W(110) + ½ ML O (3-fold, 2×1) vs. amorphous SiO$_2$, 4.1 OH/nm², initial uptake of Mo(CO)6 with no inhibitor, precursor at 10 Pa by transition-state theory on rev-vdW-DF2//r²SCAN+rVV10 (no better than guessing on published processes) (remark: this method missed its lab check on sticking probabilities; first steps on ideal surfaces, not a film's selectivity; one patch of a glass that a learned potential made; the limits are for a further step that takes 1 s or no time; the slab has a lower form; this approach missed its lab check on selectivity) -> lower limit of the decadic logarithm of the O-covered W/SiO$_2$ uptake rate ratio at 150 °C 3.9, lower limit of the decadic logarithm of the O-covered W/SiO$_2$ uptake rate ratio at 250 °C 0.4, lower limit of the decadic logarithm of the O-covered W/SiO$_2$ uptake rate ratio at 350 °C -1.9, upper limit of log10 of the uptake rate on oxygen-covered tungsten over that on SiO$_2$ at 150 °C 9.8, upper limit of log10 of the uptake rate on oxygen-covered tungsten over that on SiO$_2$ at 250 °C 7.5, upper limit of log10 of the uptake rate on oxygen-covered tungsten over that on SiO$_2$ at 350 °C 6.0